DFT results

SnZnS2, sheet by DFT-PBEsol (remark: doubtful) => electron affinity (EA) 4.17 eV
Bi12Ge3Si2Te19 in P31m, middle pair by MS0 => calculated energy gap between occupied and unoccupied states 0.000 eV
Ga3Ir2NiTi3 in P-62m by DFT-PBEsol => formation energy -0.77 eV per atom
Al2Ga3P2Sb3 in Cm, neutral P antisite on the Sb site (P_Sb) (site 1 of 3), 30-atom cell by DFT-HSE06 => calculated widest band gap in the vicinity of the Fermi level 1.262 eV, calculated energy gap between occupied and unoccupied states 1.262 eV